Calculated properties

At the r²SCAN+rVV10 level, a free-standing (001) film of 6 cation layers cut from monoclinic (P21/c) Hf0.5Zr0.5O2 (Hf and Zr in alternate planes, with 1 HF taken up on each face per 27 Å² cell) (remark: not checked against measurements; sensitive to the arrangement of H; the k-mesh can miss a band edge) shows an electron affinity χ referenced to the bulk CBM on the side with the higher vacuum level of 3.56 eV and a χ (bulk CBM, lower-E_vac side) of 3.45 eV.
According to HSE06 on r²SCAN+rVV10 geometries, a free-standing (001) film of 6 cation layers cut from monoclinic (P21/c) ZrO2 (with 1 × (O replaced by NH) on each face per 27 Å² cell) (remark: not checked against measurements; sensitive to the arrangement of H; the k-mesh can miss a band edge) has a depth of the bulk conduction band minimum below the mean vacuum level of the two faces of 2.13 eV.